DFT-PBEsol gives the band of the antisymmetric Ga-N stretch of NH bonded to three Ga (mixed with the skeletal bend at NH bonded to three Ga; one mode per cell) at the reacting site before the step H* + H* → H2(g) (at two bonded surface atoms (Ga-H and N-H)) on otherwise clean GaN(10-10) (1.3 nm² cell) (remark: less sure, as it couples to atoms that were held) a harmonic frequency of 520 1/cm. r2SCAN + one-dimensional multiphonon theory with HSE06 coupling gives the Co interstitial in monoclinic HfO2 (P21/c) (total magnetic moment 2 μB for q = +3 and 1 μB for q = +2) (remark: the host also self-traps holes; the repulsion is overstated; such values missed their lab check badly, and real capture can be far faster) a hole trapping cross-section at room temperature, direct multiphonon mechanism, trap charge +2 before capture of 2.6e-20 cm². r2SCAN+rVV10 predicts that Al/V co-doped tetragonal ZrO2 (P42/nmc) with 9.38% Al and 9.38% V on the cation sites (zero pressure, one Zr26Al3V3O64 SQS) (remark: the tetragonal cell is distorted, and is tetragonal only on average) has an effective coordination of Al atoms of 4.5, a mean Al bond length of 1.864 Å, an effective coordination of Zr atoms of 6.3, a mean Zr bond length of 2.130 Å, an effective coordination of V atoms of 4.4 and a mean V bond length of 1.798 Å. rev-vdW-DF2 predicts that CH adsorbed on Al/Ni-terminated NiAl(110) (remark: this method missed its lab check) has a formation energy with CH4(g) and H2(g) as reference states of 1.44 eV. ωB97X-D3(BJ) gives gaseous Ta(NMe2)2⁻ (triplet, anion of: bis(dimethylamido)tantalum) a zero-point energy correction of 4.388 eV. HSE06 (partly with r2SCAN force constants) + T-matrix and Boltzmann transport predicts that the Zn interstitial in 4H-SiC (P63mc) (polytype 4H, defect charge +2, defect conc. 1E20/cm3, temp. 300 K, RTA, excl. free-carrier scattering) (remark: the same calculation in r2SCAN missed its lab check on dopants that give free carriers; the defect's scattering is probably a little low) has a phonon frequency at 50% cumulative lattice thermal conductivity of 2.4 THz and a MFP below which phonons contribute 50% of the lattice thermal conductivity of 1800 nm. PBEsol (partly with r2SCAN force constants) + T-matrix and Boltzmann transport predicts that B-site Sb in BN (F-43m) (charge state q = 0) (remark: the same calculation in r2SCAN missed its lab check; rough, as it's largely extrapolated to long waves; from a small supercell, whose images affect the defect strongly) has a phonon thermal conductivity at room temperature and a defect density of 1 × 10²¹ cm⁻³ of 57.9 W/(m·K). rev-vdW-DF2 gives the reaction (EtCp)* + O* → cyclo[C(CHCH3)CHCHCHCH]* + OH* on Ru(0001) (remark: this method missed its lab check) an activation energy relative to the separately adsorbed reactants of 1.27 eV. B2GP-PLYP-D3(BJ)//ωB97X-D3(BJ) gives gaseous AlMe2(OSiMe3) (name: dimethyl(trimethylsiloxo)aluminium) (remark: not checked against measurements; the ion is at best metastable) an electron affinity E(optimized neutral) − E(optimized anion) of -0.03 eV and a vertical detachment energy (VDE) of the anion of 0.87 eV. DFT (LDA) gives Ge-doped wurtzite GaN with Ge on 6.25% of cation sites and charge-compensating vacancies on 2.08% of cation sites (zero stress, one Ga44Ge3N48 special quasirandom structure (SQS), single-domain) (remark: not checked against measurements) a piezoelectric modulus e33 of 0.84 C/m², a piezoelectric modulus e31 of -0.45 C/m², a piezoelectric modulus e15 of -0.33 C/m² and a clamped-film piezoelectric coefficient e31,f of -0.65 C/m². DFT-HSE06 gives nitrogen substituting for oxygen in amorphous indium zinc oxide with In:Zn = 2:1 (at an O site originally bonded to Zn at 1.87 Å, In at 2.04 Å, Zn at 2.05 Å) (remark: a learned potential made the glass; not checked against measurements, and a related check on crystals missed; the RPA puts such levels lower in energy; one site in one model) a (+/−) CTL below the CBM of 0.16 eV. DFT-r2SCAN gives vacancy-assisted Pt migration in titanium silicide Ti5Si3 (P63/mcm) (Ti-site substitutional–vacancy pair, vacancy also on the Ti site) (remark: not checked against measurements; a lower electronic state may exist) an E_b(solute–vacancy), with E_b > 0 for attraction of 0.49 eV. r2SCAN+rVV10 gives a free-standing (0001) film of 3 cation layers cut from wurtzite (P63mc) ZnO (2×2 cell, with 1 × (O²⁻ added on the positive face and O²⁻ taken off on the negative face) per 36 Å² cell) (remark: not checked against measurements) an average bond length of 3-fold coordinated O at the positive polar surface of 1.98 Å, a ⟨q_Bader⟩ of O_3c at the positive polar surface of -1.18 e, an average bond length of 4-fold coordinated O at the positive polar surface of 1.99 Å and a ⟨q_Bader⟩ of O_4c at the positive polar surface of -1.25 e. HSE06-D3(BJ) on r2SCAN+rVV10 geometries predicts that a pristine freestanding hexagonal SiO2 bilayer with one Cl2 molecule on it (at the TS for diffusion through the layer) has a calculated Γ-point band gap (84-atom sheet supercell) of 4.18 eV. r2SCAN with HSE06 band edges gives Dy-site B in C-type Dy2O3 (Wyckoff site 8a, coordination number 6 with O ligands, mean distance 2.28 Å, each chemical potential equal to the energy per atom of the pure element) (remark: the guest's 4f shell is frozen; not checked against measurements) a formation energy for E_F in the middle of the band gap of 5.34 eV and a q minimizing the formation energy E_f(q) at E_F = E_g/2 above the VBM of 0.00 e. optB88-vdW//rev-vdW-DF2 predicts that the elementary step SiHF* + * → SiF* + H* on W(110) (remark: not checked against measurements) has an energy of reaction with all species adsorbed separately of -0.45 eV. harmonic transition-state theory on optB88-vdW//rev-vdW-DF2 gives the reaction COH* → CO* + H* on Co/Si-terminated CoSi2(110) (remark: the same calculation in rev-vdW-DF2 missed its lab check on barriers) a base-10 logarithm of the forward reaction rate constant in s⁻¹ at 200 °C of 7.4, a base-10 logarithm of the forward reaction rate constant in s⁻¹ at 300 °C of 8.4, a base-10 logarithm of the forward reaction rate constant in s⁻¹ at 400 °C of 9.1 and a log₁₀(k_−1/s⁻¹), reverse step, per site with θ = 1 for each reacting adsorbate, T = 300 °C of -4.6. r2SCAN with semicore states predicts that an O atom (bonded to 1 In and 2 Ga at 1.82 to 2.16 Å) (the lower in coupling of 2 such) in In-Ga-O in the amorphous phase (In:Ga at. ratio 1:1) (quenched structure 1, no defects) (remark: such values missed their lab check; a learned potential made the glass) has an oxygen-17 quadrupolar coupling C_Q of 4.87 MHz. DLPNO-CCSD(T)/CBS//B3LYP-D4 plus ωB97M-V/SMD solvation gives the Si-N cleavage reaction in silicon nitride wet etching by aqueous OH⁻ (model cluster Si(NHSiH3)2F-NHSiH3) (microsolvated by 3 extra waters, 1 mol/L etchant, associative route) (remark: this method missed its lab check; the change with temperature is unreliable; ωB97M-V's Si-N barriers are far below those from measured etch rates) a log10 of the reaction rate per bond in 1/s from the Eyring equation at 80 °C with 1 M etchant of 2.6. HSE06 on r2SCAN geometries gives a Zn atom (with a share of the trapped electrons; neighbours O at 1.96, 2.01 and 2.21 Å; nearest metal Ga at 2.38 Å; 1.82 Å from the defect) at an O vacancy holding one H (charge -1; as H on metal; the missing O was bonded to 2 Ga and 2 Zn; nearest metals Ga at 1.3 Å, Zn at 1.8 Å, Zn at 2.1 Å, Zn at 3.2 Å and Zn at 3.4 Å) in amorphous Ga-Zn oxide (Ga:Zn = 1:1) (remark: such values missed their lab check; a learned potential made the glass; metals trap two of the electrons, and in HSE06 such forms are almost never as stable as charge +1) a ⁶⁷Zn quadrupole coupling C_Q (eQV_zz/h) of 22.2 MHz and an EFG asymmetry parameter η of 0.74. DFT-PBEsol gives a single Mo adatom on β-Si3N4(0001) with 6.0 Si-H and 6.0 NH per nm² (reacted surface configurations included) (remark: the same calculation in r2SCAN+rVV10 missed its lab check; it reacts with the surface, and a lower structure may well be missing) a single-atom adsorption strength relative to the gas-phase atom (higher = more strongly bound) of 1.36 eV. rev-vdW-DF2 gives the RhI3 adsorbate on Rh(111) (remark: this method missed its lab check) a binding energy to the surface (negative if bound) of -6.63 eV and a formation energy with Rh(s), HI(g) and H2(g) as reference states of -5.54 eV. r2SCAN+rVV10//rev-vdW-DF2 gives the (102) surface of NiSi (Pnma) (outer planes as cut: Ni/Ni/Si/Ni at depths of 0.0/0.6/1.2/1.3 Å, axes: 5.2 × 3.4 × 5.6 Å) (remark: not checked against measurements) a work function of 4.17 eV. Experimentally, NiSi (Pnma) has a work function of 4.82 eV. ωB97M-V//ωB97X-D3(BJ) predicts that the dissociative attachment process e + InHF → F + InH⁻ in the gas phase (remark: not checked against measurements) has a thermodynamic threshold energy at 0 K of 3.32 eV.